Computed values

Crystal, Space group, Method, Result
Li1 Mn1 S2, "Pnnm, No. 58", r2SCAN+rVV10, density 3.28 g/cm³; energy above competing phases -19 meV/atom; cohesive energy 3.99 eV/atom
Mn1 Ni1 Si1, "P6_3/mmc, No. 194", r2SCAN+rVV10, density 6.66 g/cm³; energy above competing phases 69 meV/atom; cohesive energy 4.87 eV/atom; states at Fermi level 0.46 per eV per atom